Calculated properties

Crystal & Symmetry & Method & Remark & Formation energy [eV atom⁻¹] \\
\hline
rhombohedral Mg$_2$Zn$_5$STe$_6$ & R3m & rev-vdW-DF2 & doubtful: it includes the strain energy of another functional's geometry & -0.56 \\
tetragonal Zr$_2$MoMg & P4/mmm & r²SCAN & - & -0.02 \\
Ca2 Cd1 O6 S1 & #148 & GGA-PBEsol & - & -1.90 \\
rhombohedral ZnReO$_3$ & R-3 & r²SCAN+rVV10 & - & -1.52 \\
tetragonal BaZnSi$_3$ & I4mm & MS-PBEl & - & -0.11 \\
cubic TaNi$_4$Cu & F-43m & HSE & doubtful: it includes the strain energy of another functional's geometry & -0.09 \\
tetragonal Y$_2$GeMoO$_8$ & I-4 & GGA-PBEsol & - & -2.74 \\
WAl & Cmcm & HSE & - & 0.10 \\
rhombohedral CsRbHCl & R3m & LDA & - & -1.35 \\
Cu2ZnTiS2Se2 & Fmm2, no. 42 & r²SCAN & - & -0.82 \\
monoclinic HfZrTiSeS$_5$ & Cm & rVV10 & - & -1.53 \\
monoclinic MoWS$_2$Se$_2$ & Cm & r²SCAN+rVV10 & - & -0.86 \\
MoAl2Cu & P4/mmm & MS-B86bl & - & -0.13 \\
trigonal Al$_2$GaInN$_4$ & P3m1 & r²SCAN & - & -0.92 \\
tetragonal Fe$_2$Sn$_3$Si & I4mm & GGA-PBEsol & - & 0.00 \\
orthorhombic Ta$_2$TiCN$_2$ & Ama2 & GGA-PBEsol & - & -1.02 \\